[r2SCAN+rVV10] SiHMe3 adsorbed on bare Si0.5Ge0.5(100), with buckled dimers (p(2×2)), coverage 0.82 per nm², intact (remark: one random arrangement of the alloy): E_def(surface) = 0.11 eV, adsorbate strain energy (distortion/interaction analysis) = 0.17 eV, interaction term of the adsorption energy, with adsorbate and surface in their deformed geometries = -1.16 eV, nonlocal dispersion contribution to the adsorption energy = -0.30 eV
[scalar-relativistic MP2] two-atom system of uncharged Co and Cu in free space, zero of energy at infinitely separated atoms, lowest electronic state obtained (remark: not checked against measurements; less sure, as one determinant describes the pair poorly): interaction potential at an internuclear distance of 0.8 Å = 217.9 eV, interaction potential at an internuclear distance of 0.9 Å = 131.9 eV, interaction potential at an internuclear distance of 1 Å = 79.38 eV, interaction potential at an internuclear distance of 1.4 Å = 11.32 eV
[r2SCAN+rVV10] α-cristobalite SiO2(101) with 4.9 single silanols per nm², reaction O-H* + HfBr4 → O-HfBr3* + HBr (first ligand exchange), 1.63 nm² cell: formed Hf-O bond length in the final state (FS) = 1.91 Å
[DFT (PBEsol)] GaN(0001) with a full mixed monolayer on the first-layer Ga atoms (75% OH, 25% H2O), band of the torsion of OH bonded to Ga (the 2nd highest in wavenumber of 4 such; 2 modes per cell), 1.0 nm² surface cell (remark: not checked against measurements; the slab has an unscreened polarization field; rough, from few k-points): in-plane IR intensity per cell (x + y) = 250 km/mol
[PBE0-D3(BJ)//ωB97X-D3(BJ)] WF⁺ + S + 2e⁻ channel in electron ionization of gaseous WSF (remark: not checked against measurements): thermodynamic threshold (T = 0 K) = 13.69 eV
[r2SCAN+rVV10] P2O5-SiO2 glass with an atomic ratio Si:P of 8:1 (model composition Si32P4O74), reaction P-O + HCl → P-Cl + H-O of one molecule with one P-O bond, one site chosen for a low-lying TS, d(P–O) = 1.6 Å, ∠P–O–P = 133°, 4 O on the attacked P, 2 P on the leaving O (remark: this method missed its lab check on reaction energies; the glass is a bond-switching model): change in Gibbs free energy on reaction at 1 bar per gaseous species and 25 °C = 1.34 eV, change in Gibbs free energy on reaction at 1 bar per gaseous species and 400 °C = 1.94 eV, change in Gibbs free energy on reaction at 1 bar per gaseous species and 900 °C = 2.72 eV
[r2SCAN meta-GGA] amorphous In-Zn oxide (In:Zn = 2:1), In atom (bonded to 5 O; 3.65 Å from the defect) at an O vacancy holding one H (charge -1; as H on metal; the missing O was bonded to 3 In and 1 Zn; nearest metals Zn at 1.8 Å, In at 1.8 Å, In at 2.2 Å, Zn at 2.9 Å and In at 3.2 Å) (remark: not checked against measurements; a learned potential made the glass; it may ionize in a larger cell; metals trap two of the electrons, and in HSE06 such forms are almost never as stable as charge +1; without the cell's charged background, about 0.2 eV higher per unit of positive charge; with the core hole its sign may differ): initial-state ΔBE(In 1s) vs. the In mean in the defect-free film = -0.07 eV, initial-state In 1s core-level shift (CLS) from the same atom's binding energy in the pristine structure = 0.04 eV
[HSE06 + Boltzmann transport with a constant relaxation time] gamma-TiCu, r²SCAN geometry (remark: the same calculation in r2SCAN missed its lab check on Hall coefficients for a constant mean free path; a component's sign depends on the scattering that is assumed): weak-field ordinary Hall coefficient at 295 K with the magnetic field along the a axis = -1.30 ×10⁻¹⁰ m³/C, ordinary part of the weak-field Hall coefficient at 295 K for H//c (RH < 0 if electron-like) = 0.952 ×10⁻¹⁰ m³/C, ordinary Hall coefficient R0 in the weak-field limit at 295 K, averaged over directions (negative for electron-like carriers) = -0.547 ×10⁻¹⁰ m³/C
[harmonic transition-state theory on RPBE//rev-vdW-DF2] SiCl3F(ads) → SiCl3(ads) + F(ads) on Si-terminated RhSi(011) (MnP type, axes b < a < c) (remark: further bonds break past the saddle; the reactant is unbound in this method, so this means little): log10(k1/s⁻¹), forward step, T = 200 °C = -1.2, log10(k1/s⁻¹), forward step, T = 300 °C = 1.2, log10(k1/s⁻¹), forward step, T = 400 °C = 2.8
[DFT-LDA] Al,Si-codoped polar orthorhombic (Pca2_1) ZrO2 with Al on 6.25% and Si on 3.12% of the cation sites and compensating vacancies on 1.56% of the O sites, unstressed, one Zr29Al2SiO63 special quasi-random structure, single-domain, long axis labelled 1, positive 3 along the polarization relative to the fluorite parent phase (remark: not checked against measurements; the polar phase is strongly distorted): elastic stiffness coefficient c11 (Voigt notation) = 332 GPa, elastic stiffness coefficient c22 (Voigt notation) = 391 GPa, elastic stiffness coefficient c33 (Voigt notation) = 405 GPa, elastic stiffness coefficient c23 (Voigt notation) = 144 GPa, elastic stiffness coefficient c13 (Voigt notation) = 119 GPa, elastic stiffness coefficient c12 (Voigt notation) = 138 GPa
[transition-state theory on rev-vdW-DF2//r2SCAN+rVV10] amorphous Si3N4 with 4.3 NH2 and 4.3 NH per nm², reaction [C6H5S]* + MoCl5 → Cl* + [C6H5S]MoCl4 at a full inhibitor layer of benzenethiol (bound by PhSH + NH2* → C6H5S* + NH3; 3.4 per nm²), 1.16 nm² cell, gas at 10 Pa (remark: not checked against measurements; from a constrained structure, not a true saddle; its edge-sharing tetrahedra may be unusually reactive; one patch of a glass that a learned potential made; the slab has a lower form; with estimated vibrations): Arrhenius activation energy at 400 °C, relative to the adsorbed state = 1.28 eV, log10 of the surface reaction rate constant relative to the adsorbed state, k in s⁻¹, T = 400 °C = 1.1, log10 of the reverse rate constant in s⁻¹ at 400 °C = -1.1, log10 of the reactive sticking probability at 400 °C = -12.5
[optB88-vdW//r2SCAN+rVV10] bare Pt(111), MoO2Br2 adsorbed, 1.07 nm² cell (remark: not checked against measurements; its electronic state is in doubt; the adsorbed molecule has a nearly broken bond): adsorption energy for molecular (undissociated) adsorption, negative if favorable = -1.58 eV
[r2SCAN+rVV10//rev-vdW-DF2] adsorbed SiCl3CH2CHCH2 on Si-terminated CoSi2(111) (remark: the same calculation in rev-vdW-DF2 missed its lab check on binding energies): G_ads (harmonic), 10 Pa, 200 °C = 0.62 eV, G_ads (harmonic), 10 Pa, 300 °C = 0.93 eV, G_ads (harmonic), 10 Pa, 400 °C = 1.23 eV
[rev-vdW-DF2] the reaction Al(EtCp)(CH3)2* → Al(CH3)2* + (EtCp)* on Al/Ni-terminated NiAl(110) (remark: this method missed its lab check; no saddle was found on the path): top of the proposed energy profile, referenced to the adsorbed reactant = 0.00 eV, E_max of the proposed path vs. gas-phase reactant = -1.24 eV
[r2SCAN+rVV10] H-terminated Si(001)-(2×1) under −1.5% in-plane strain, reaction Si2H6(g) + H* → SiH3* + SiH4(g) (exchange with a surface group; the molecule's Si atom gives one of its own H atoms to the leaving group, and takes the surface's) at a surface Si atom, 2.29 nm² supercell: Si-Si bond length of the newly formed bond in the product = 2.34 Å, formed Si-H bond length in the final state (FS) = 1.49 Å
[DD-PBE0 on HSE06 geometries] monoclinic HfO2 (P21/c), Al on Hf's site next to N on O's site, charge +1, spin 1/2, on the O site with 3 Hf at a mean 2.08 Å, about C1 symmetry, nucleus: Hf with 6 O at 2.06 to 2.24 Å and 1 N at 2.14 Å, 2.14 Å from the atom with the most spin (remark: this charge is never the stable one): spin-up minus spin-down electron count in the atom's Voronoi cell = -0.009 electrons
[ωB97M-V/SMD//B3LYP-D4 with no outer waters] [GaF(H2O)5]2+ cation in aqueous media, singlet with an octahedral ligand arrangement: highest occupied MO energy = -12.729 eV, E(LUMO) (may correspond to a diffuse state) = 0.153 eV, gas-to-solution transfer energy (continuum solvent model) = -1029.3 kJ mol⁻¹, μ about the COM = 10.95 D
[ωB97M-V//ωB97X-D3(BJ)] the gas-phase dissociative ionization e⁻ + Mo(CO)5(PMe3) → Mo(CO)5⁺ + PMe3 + 2 e⁻ (remark: not checked against measurements; far from the other functionals): thermodynamic threshold (T = 0 K) = 9.79 eV
[rev-vdW-DF2] reaction RuO(OH)* + H* → RuO* + H2O* on the Ru(10-11) surface (remark: the saddle is only one stage's, and another may be higher; DFT didn't follow the whole path): r(Ru···O) of the scissile bond in the transition structure = 2.02 Å, O–H distance in the transition state, forming bond = 1.38 Å, magnitude of the imaginary frequency at the transition state in the rigid-slab approximation = 1166 cm⁻¹, q_ads(TS), net Bader charge = -0.65 e, ΔE_ZPE‡ for the forward reaction = -0.09 eV
[harmonic transition-state theory on rev-vdW-DF2] *Al(C2H5)2I → *Al(C2H5)2 + *I on the Al/Sc-terminated Al3Sc(111) facet (remark: this method missed its lab check on barriers; an adsorbate has partly split; no saddle, as the path falls straight to the products): log10(k1/s⁻¹), forward step, T = 200 °C = 11.8, log10(k1/s⁻¹), forward step, T = 300 °C = 11.9, log10(k1/s⁻¹), forward step, T = 400 °C = 11.9
[r2SCAN meta-GGA] an interstitial O2 molecule in amorphous In-Ga-Zn oxide (In:Ga:Zn = 3:2:1), mean over sites beside voids (remark: a learned potential made the glass; not checked against measurements, and a related check on crystals missed): transition level (0/−2) below Ec = 0.27 eV, acceptor level (0/−1) below Ec = 0.37 eV, double acceptor level (−1/−2) below Ec = 0.18 eV
[HSE06 hybrid DFT] O vacancy with added 2 H near the interface of amorphous SiO2 on amorphous InGaZnO4 (model 2), d_int = 3.2 Å (in a-InGaZnO4, from interface #1) (remark: one site in one model; a metastable level; the glass itself may hold the carrier; the passivant doesn't stay bonded at the defect; includes a wider rearrangement of the stack; an unsure charge correction; this method missed its lab check): (+3/+2) charge transition level above the a-InGaZnO4 VBM = 1.84 eV
[transition-state theory on rev-vdW-DF2//r2SCAN+rVV10] bare W(110) surface, HfCl4 adsorbed on a full inhibitor layer of iodoethane (bound by EtI → C2H4* + I* + ½ H2; 2.7 per nm²), surface cell area 1.48 nm² (remark: not checked against measurements; with estimated vibrations): log10 of the rate constant for non-dissociative desorption in s⁻¹ at 150 °C = 12.4
[PBEsol at r2SCAN's lattice] α-alumina (R-3c), C_O, charge +3, C1 symmetry, local vibrational mode: the highest of 2 (remark: its lab check passed, but had no case like this): ω_harm = 1027 cm⁻¹
[ωB97M(2)//PBE0-D3(BJ)] gas-phase reaction SeH(NHtBu) → SeH(NH2) + Me2C=CH2 (remark: not checked against measurements): enthalpy change of the reaction at 298 K = 79.0 kJ mol⁻¹
[LC-ωPBE-D3(BJ)/SMD//B3LYP-D4] reaction B(NH2)2(NHB(OH)(NH2)) + H2O → B(NH2)3 + B(OH)2(NH2) in aqueous solution, non-ionized species at 1 mol·L⁻¹ in pure water, solvent not modeled explicitly (remark: checked against only a few measurements): reaction free energy at 25 °C = -40.6 kJ mol⁻¹
[r2SCAN+rVV10] wurtzite GaN with Be on 25% of the cation sites and Si on 25% of the cation sites, stress-free, one quasi-random Ga24Be12Si12N48 cell: mass per unit volume = 4.910 g/cm³, effective polar phonon frequency normal to the c axis = 591 cm⁻¹, effective polar phonon frequency (∥ c) = 581 cm⁻¹
[RPBE//rev-vdW-DF2] AlClI3(a) → AlClI2(a) + I(a) on the Al-terminated (110) face of Al3Ta (remark: this method puts whole depositions too far uphill; a bond is so stretched that an adsorbate may be little more than its pieces): ΔEr (each adsorbed species calculated separately) = -0.94 eV
[HSE06 on r2SCAN geometries] am-Ga2O3, Ga atom (bonded to 4 O; 2.86 Å from the defect) at an O vacancy holding two H (charge 0; as two H on metals; the missing O was bonded to 3 Ga; nearest metals Ga at 1.7 Å, Ga at 1.9 Å, Ga at 2.1 Å, Ga at 2.9 Å and Ga at 3.2 Å) (remark: such values missed their lab check; a learned potential made the glass): C_Q(⁷¹Ga) = 26.3 MHz
[binary-encounter-Bethe (BEB) theory on Hartree-Fock orbitals with an ωB97M-V threshold] gaseous Rh(OH), name: hydroxorhodium (remark: not checked against measurements; Hartree-Fock's electronic state may differ from DFT's): electron-impact total ionization cross section (TICS) at 70 eV = 8.05 Å², electron-impact total ionization cross section (TICS) at 100 eV = 8.02 Å², electron-impact total ionization cross section (TICS) at 200 eV = 6.72 Å², electron-impact total ionization cross section (TICS) at 500 eV = 4.15 Å², electron-impact total ionization cross section (TICS) at 1000 eV = 2.57 Å²
[DFT (PBEsol)] Ti on Hf's site in a stack of amorphous HfO2 between Ti3AlC(001) electrodes, 2.2 Å from the terminating plane of the electrode at interface 1, local bonding 1 Al + 5 O, density per area 7.2×10¹³ cm⁻² (remark: one site in one model; includes a wider rearrangement of the stack; not checked against measurements): formation energy at the electrode's Fermi level (against hcp Ti and hcp Hf) = 0.84 eV
[DFT (PBEsol)] Lu3BC3 (Cmcm), r2SCAN-relaxed structure, a < b < c: a-axis ρ₀λ figure of merit in the constant-mean-free-path approximation = 44.0 ×10⁻¹⁶ Ω m², ρ₀λ product along b (constant mean free path approximation) = 42.3 ×10⁻¹⁶ Ω m², ρ₀λ product along c (constant mean free path approximation) = 38.1 ×10⁻¹⁶ Ω m², ρ×λ figure of merit (constant mean free path, from the isotropic average of the conductivity tensor) = 41.3 ×10⁻¹⁶ Ω m²